1. Hg3STe2 (P-3m1): optB88-vdW near-Fermi-level density of states (DOS, window half-width ≈ 0.2 eV) 0.492 states/eV per atom